## Si$_{8}$C$_{5}$Ge$_{3}$ (#6), at p = 10 GPa
PW91 results
DOS near E$_{F}$ (about ±0.4 eV): 0.175 states/eV per atom

## Janus SnSSe
PBEsol+D3 results
average volume per atom: 23.5 Å^3/atom

## MgCdZn$_{2}$S$_{4}$ (#8)
PBEsol results
average electron effective mass: 0.18 mₑ

## Mo$_{2}$SeS$_{3}$, sheet, -1.6% in-plane biaxial strain
HSE03 results
remark: doubtful
IP: 5.76 eV